transition-state theory on r2SCAN+rVV10 run on amorphous Hf2Si2O5N2, reaction Si-N + H2 → Si-H + H-N of one molecule with one Si-N bond, at one 1.68 Å bond picked for a low transition state, with the attacked Si bonded to 2 O and 2 N, and the leaving N to 2 Si and 1 Hf at angles of 121° and 128° to the bond (remark: not checked against measurements; a learned potential made the glass; other bonds change too; may be several orders of magnitude too high; the search is unsure in glasses with a metal; includes the molecule's move from another atom, where it may react more easily; the attacked bond doesn't fully break; no tunnelling or back reaction) finished: log10 of the reaction rate constant k in s⁻¹ at 25 °C, starting from the molecular precursor state beside the bond = -7.0